First-principles data

Formula	Symmetry	Case	Functional	Shortest Br–Al distance around Br (×3) [Å]	Br–Al stretching force constant for the 3 nearest Al neighbors [eV/Å²]	d(Br–Al) for the 4th nearest Al atom [Å]	k_stretch(Br–Al) for the 4th nearest Al [eV/Å²]
wurtzite AlN	P63mc	Br on N's site, charge +2	DFT (r2SCAN)	2.35	6.6	2.51	2.6